Within SevenNet-l3i5+D3(BJ) (machine-learned potential), InAlN2 (space group P3m1) is found to have a volume of 13.0 Å³ per atom. Within PBE+D3(BJ), TaMoSe4 (space group P-6m2) (+1% uniaxial strain along [11-20]) is found to have a volume of 20.7 Å³ per atom.